DFT results

At the optPBE-vdW level, a (100) film of Ag4Zn5 (about 8 Å thick ({110} on the underlying cubic axes), with Mg for the outermost Ag) (remark: doubtful) shows a density of electronic states g(E) within roughly 0.2 eV on either side of the Fermi level of 0.337 states/eV per atom.

According to HSE06, the Ni7W6(10-11) surface (R-3m, #166) (thickness t = 4.0 Å) has a density of electronic states g(E) within roughly 0.2 eV on either side of the Fermi level of 0.645 states/eV per atom.

According to r²SCAN+rVV10, a 2D form of S6SnTiV (R3, #146) (1L) has a density of electronic states g(E) within roughly 0.2 eV on either side of the Fermi level of 0.318 states/eV per atom.

According to PBEsol, the In3PdRh2Y3(10-10) surface (P-62m, #189) (thickness t = 19.4 Å) has a density of electronic states g(E) within roughly 0.2 eV on either side of the Fermi level of 0.679 states/eV per atom.

At the r2SCAN level, a (10-10)-oriented film of Mn3Sn (film thickness ~9 Å) shows a density of electronic states g(E) within roughly 0.2 eV on either side of the Fermi level of 0.954 states/eV per atom, a spin polarization near the Fermi level of -16.67 % and a largest local spin magnetic moment μ_spin of 3.322 μB.

At the HSE06 level, a (101)-oriented film of GaSiZr4 (~8 Å thick, indexed on the ordered crystal's axes, outermost Ga replaced by Al) shows a density of electronic states g(E) within roughly 0.2 eV on either side of the Fermi level of 0.656 states/eV per atom.

At the HSE06 level, the (101) surface of Pt5Zn4Ga (P4/mmm) (8.4 Å film) (remark: doubtful: the cells may differ in a second way, such as a distortion that only some of them made, so their differences needn't come from the stated change) shows a density of electronic states g(E) within roughly 0.2 eV on either side of the Fermi level of 0.233 states/eV per atom.

According to optB88-vdW, a (0001)-oriented film of Mg4PdZn2 (thickness ≈ 7 Å, indices referred to the ordered cell) has a density of electronic states g(E) within roughly 0.2 eV on either side of the Fermi level of 0.448 states/eV per atom.